| crystal | symmetry | system | method | remark | result |
|---|---|---|---|---|---|
| AlCa$_3$N$_3$ | P2$_1$/c | p-type carriers | HSE06+SOC | - | thermoelectric power (TEP) at 600 K with doping of 1e+18 per cubic centimetre 799 μV/K; thermoelectric power (TEP) at 600 K with doping of 1e+19 per cubic centimetre 601 μV/K; thermoelectric power (TEP) at 600 K with doping of 1e+20 per cubic centimetre 403 μV/K; thermoelectric power (TEP) at 600 K with doping of 1e+21 per cubic centimetre 204 μV/K |
| orthorhombic Fe$_3$B | Pnma | at 600 K | DFT (r2SCAN) | metallic, and in good metals electrons carry most of the heat; by PBEsol, their part is 7.5 W/(m K) at 300 K; the lattice part leaves out scattering by electrons, so may be too high | a-axis lattice thermal conductivity of a single 100 nm grain 5.0 W/(m K); lattice contribution to the thermal conductivity along b within one grain of size 100 nm 4.5 W/(m K); grain-interior phonon thermal conductivity parallel to c at 100 nm grain size 3.7 W/(m K) |
| Ag$_5$LaBa$_2$S$_6$ | C2/m | CB electrons | r2SCAN+SOC | - | thermoelectric power (TEP) at 900 K with doping of 1e+18 per cubic centimetre -608 μV/K; thermoelectric power (TEP) at 900 K with doping of 1e+19 per cubic centimetre -410 μV/K; thermoelectric power (TEP) at 900 K with doping of 1e+20 per cubic centimetre -216 μV/K; thermoelectric power (TEP) at 900 K with doping of 1e+21 per cubic centimetre -57 μV/K |
| 1T-ZrS$_2$ | - | at 300 K | r2SCAN+rVV10 | - | median group velocity of heat-carrying phonons along the direction of lowest thermal conductivity 1.8 km s⁻¹; median τ of heat-carrying phonons along the direction of lowest κ 63 ps |
| Pd$_3$TlO$_4$ | Fm-3m | - | DFT (r2SCAN) | - | volume 13.9 Å³ per atom |
| Sc2O | I41/amd | - | DFT (r2SCAN) | - | Sc–O nearest-neighbor distance 2.19 Å |
| Bi$_4$AgF$_{13}$ | I-4 | - | DFT (r2SCAN) | - | elastic stiffness C11 84.2 GPa; elastic stiffness C12 33.6 GPa; elastic stiffness C13 35.2 GPa; elastic stiffness C33 99.7 GPa; elastic stiffness C44 25.4 GPa; elastic stiffness C66 34.1 GPa |
| CuBiLa$_2$S$_5$ | Pnma | CB electrons | HSE06+SOC | - | thermoelectric power (TEP) at 900 K with doping of 1e+18 per cubic centimetre -685 μV/K; thermoelectric power (TEP) at 900 K with doping of 1e+19 per cubic centimetre -487 μV/K; thermoelectric power (TEP) at 900 K with doping of 1e+20 per cubic centimetre -290 μV/K; thermoelectric power (TEP) at 900 K with doping of 1e+21 per cubic centimetre -103 μV/K |